Computed values

Within HSE06, a (101) film of CaY4Pt5 (about 10 Å thick ({510} on the underlying cubic axes), with Au for the outermost Pt) is found to have a density of states within about 0.2 eV of the Fermi level of 0.461 states/eV per atom.
Mg2Zn4S5N (Cm, No. 8) (close pair) was studied in r2SCAN+D3(BJ), where its interaction energy of the pair (negative for attraction) equals -0.003 eV.